beta-tin elemental silicon [I41/amd] by WC (remark: doubtful: it includes the strain energy of another functional's geometry) -> total energy with respect to the diamond structure 216.8 meV/atom
beta-elemental tin [I41/amd] by PET-OMat-S (machine-learned potential) -> total energy with respect to the diamond structure 29.17 meV/atom